Computed values

Q: What does HSE06 give for Ge2TeSe4S2 (space group C2) (on the lattice of Sn2TeSe4S2)?
A: The calculated lowest direct bandgap is 1.386 eV.

Q: What does WC give for Ba3Pd3Zn3Ga2Si (space group Cm)?
A: The density of states within about 0.4 eV of the Fermi energy is 0.576 states/eV per atom.

Q: What does GGA-PBEsol give for Y3PTe2 (space group P-3m1)?
A: The enthalpy of formation is -1.5 eV/atom.

Q: What does r2SCAN+D3(BJ) give for Cu2SbPS8 (space group C2)?
A: The enthalpy of formation is -0.2 eV/atom.